Q: What does r²SCAN give for the (0 0 1) α-WO3 surface in No. 129 (remark: the crystal distorts in a learned potential)?
A: The depth of the valence band maximum below the vacuum level in semilocal DFT is 7.86 eV and the semi-local DFT electron affinity (EA) is 6.92 eV.
As measured, WO3 (P21/c) has an electron affinity of 6.4 eV.

Task: estimate the r²SCAN result for the (0 1 0) Ga1 N3 Ti1 Zn1 surface in No. 9.
Answer: depth of the valence band maximum below the vacuum level in semilocal DFT 5.22 eV and semi-local DFT electron affinity (EA) 2.41 eV